First-principles data

We ran HSE06 on B on N's site next to a vacancy of N in h-BN in P63/mmc (at the measured lattice, charge 0, spin 1/2, about Cs symmetry, nucleus: B with 2 N at 1.44 to 1.47 Å and 1 B at 1.63 Å, 1.63 Å from the atom with the most spin) (remark: in a test radical the isotropic part was over 25% off the all-electron value) and found that its isotropic ¹¹B hyperfine coupling a is -12.4 MHz and its axial ¹¹B hyperfine coupling b (A∥ = a + 2b) is 3.16 MHz.